bond scission of adsorbed CH3C(CH)(CH3)NH2 that gives CH3C(C)(CH3)NH2* and H* on molybdenum (110) / optB88-vdW//rev-vdW-DF2 (remark: the same calculation in rev-vdW-DF2 missed its lab check) / activation barrier from the adsorbed reactant 0.46 eV
antipolar orthorhombic (Pbca) ZrO2 with La on 6.25% of the cation sites and Ta on 6.25% of the cation sites, stress-free, one quasi-random Zr28La2Ta2O64 cell / LDA (remark: not checked against measurements) / energy relative to the polar Pca21 phase -14.1 meV per formula unit
elemental ruthenium (No. 194), atomic O adsorbate on the (0001)-oriented surface, O adsorbed in an hcp hollow at the A-type step (close-packed, square microfacet), coordinated to 2 edge Ru and 1 terrace Ru, 1 O per 8.1 Å of step length, unreconstructed stepped (01-19) surface, terraces averaging 10.5 Å in width between alternating A- and B-type steps / PBEsol / height above the unrelaxed step edge 1.03 Å / offset from the unrelaxed step edge towards the lower terrace -0.70 Å / shortest O-Ru distance 1.97 Å
amorphous InGaZnO4, Zn atom (bonded to 4 O; 3.18 Å from the defect) at an O vacancy holding two H (charge 0; as two H on metals; the missing O was bonded to 3 In and 1 Ga; nearest metals Ga at 1.7 Å, In at 2.1 Å, In at 2.3 Å, In at 2.6 Å and Zn at 3.4 Å) / r2SCAN (remark: such values missed their lab check; a learned potential made the glass) / quadrupole coupling C_Q of ⁶⁷Zn -15.6 MHz / field-gradient asymmetry η 0.79
α-cristobalite SiO2(101) with 4.9 F per nm², after adsorbing 0.6 HF per nm², 1.63 nm² cell / rev-vdW-DF2//r2SCAN+rVV10 (remark: a rebuilt layer, which a real surface needn't reach) / shift of the vacuum level from the unmodified surface (against the potential deep in the slab) -0.24 eV
gas-phase reaction CH3CH(OH)CH2NCH2 → CH3C(CH2)OH + CH2NH / PBE0-D3(BJ) (remark: not checked against measurements) / reaction enthalpy at 298 K 71.7 kJ/mol / reaction entropy at 298 K and 1 bar 168 J/(mol K)
attack of HF2⁻ on Si(OH)3-CH2SiH3 (a cluster representing SiC or SiCO) with Si–C cleavage in water, 1 further explicit water, etchant at 1 mol/L, associative path / r2SCAN-D4/SMD//B3LYP-D4 (remark: this method missed its lab check; the change with temperature is unreliable; B3LYP-D4 and ωB97M-V disagree, so the saddle may be misplaced; with so few waters the separated reactants lie too high, so the etchant seems too reactive) / log10 of the Eyring rate per bond in s⁻¹ (80 °C, 1 mol/L of etchant) -6.6
V_O containing one H in amorphous In_2Ga_3Zn_1O_x, site-averaged value / HSE06 (relaxed in HSE06) (remark: a learned potential made the glass; not checked against measurements; the RPA puts such levels lower in energy; some of its traps are shallow in r2SCAN, and may ionise in a larger cell) / transition level below conduction band (+1/-1) -0.55 eV / transition level below conduction band (+1/-1, after any downhill hop at each charge) -0.63 eV